Computed values

According to r²SCAN+rVV10, SrO(100) [Fm-3m] on MgCN2(01-12) [R-3m] has a W_sep of 0.490 J/m2, a minimum interfacial distance of 2.00 Å and an interface dipole barrier of -0.645 eV.
According to r²SCAN+rVV10, BiCuS2(001) [Pnma] on MgO(100) [Fm-3m] has a W_sep of 0.344 J/m2, a minimum interfacial distance of 2.78 Å and an interface dipole barrier of 0.265 eV.
According to r²SCAN+rVV10, Fm-3m ZrO2(111) on C2/m HgCdO2(100) has a W_sep of 1.54 J/m2, a minimum interfacial distance of 2.17 Å and an interface dipole barrier of 0.758 eV.
At the r²SCAN+rVV10 level, CdZnTe2(001) [P-4m2] [zincblende (100)] on MgO(100) [Fm-3m] shows a W_sep of 0.417 J/m2, a minimum interfacial distance of 1.99 Å and an interface dipole barrier of 1.15 eV.
At the r²SCAN+rVV10 level, Ag(111) [Fm-3m] on HfIr3(111) [Pm-3m] shows a W_sep of 3.22 J/m2, a minimum interfacial distance of 2.85 Å and a junction contact potential of -0.228 eV.
At the r²SCAN+rVV10 level, Cmcm Hf3AlN(001) on Cm B4C(010) (remark: this method failed a lab check: work of separation) shows a W_sep of 4.11 J/m2.
At the r²SCAN+rVV10 level, Sr(001) in contact with Ti-ended 312 MAX-structured Ti3AlC2(0001) shows a W_sep of 1.65 J/m2, a work of adhesion Wad (at most 2γ_metal) of 0.837 J/m2, a contact angle (CA) of 0 ° and an equilibrium interfacial distance d0 of 3.01 Å.
At the r²SCAN+rVV10 level, Ni(001) in contact with wolframite-structured ZnWO4(010) (remark: this method failed a lab check: a work of adhesion's change between two substrates) shows a W_sep of 1.33 J/m2, a work of adhesion Wad (at most 2γ_metal) of 1.33 J/m2 and a contact angle (CA) of 123 °.
According to r²SCAN+rVV10, Ge2Sb2Te5(0001) [P-3m1] on BeSe(110) [F-43m] has a W_sep of 0.243 J/m2, a minimum interfacial distance of 3.75 Å and an interface dipole barrier of -0.0525 eV.
At the r²SCAN+rVV10 level, MgTe(10-10) [P63mc] on PbTi3O7(101) [P21/m] shows a W_sep of 0.538 J/m2, a minimum interfacial distance of 1.93 Å and an interface dipole barrier of 1.08 eV.
According to r²SCAN+rVV10, Fm-3m Pt(111) on P63/mmc MoS2(0001) (remark: this method failed a lab check: work of separation) has a W_sep of 1.04 J/m2.
At the r²SCAN+rVV10 level, SnSe2(0001) [P-3m1] on ZrMo2O8(20-1) [C2/c] shows a W_sep of 0.221 J/m2, a minimum interfacial distance of 2.85 Å and an interface dipole barrier of -0.339 eV.
According to r²SCAN+rVV10, Fm-3m MgO(100) on 4H SiC(10-10) has a W_sep of 1.04 J/m2, a minimum interfacial distance of 1.71 Å and an interface dipole barrier of -1.90 eV.
At the r²SCAN+rVV10 level, ScAlN2(100) [Pmc21] [wurtzite (11-20)] on ScAl3N4(010) [Cm] [wurtzite (11-20)] shows a W_sep of 1.85 J/m2, a minimum interfacial distance of 1.82 Å and an interface dipole barrier of 1.08 eV.
At the r²SCAN+rVV10 level, C2/m Lu2Si2O7(110) on Immm RbO(011) shows a W_sep of 0.590 J/m2, a minimum interfacial distance of 2.05 Å and an interface dipole barrier of 2.72 eV.
According to r²SCAN+rVV10, Fm-3m Na2Se(111) on R-3m NiBr2(0001) has a W_sep of 0.226 J/m2, a minimum interfacial distance of 3.06 Å and an interface dipole barrier of -0.719 eV.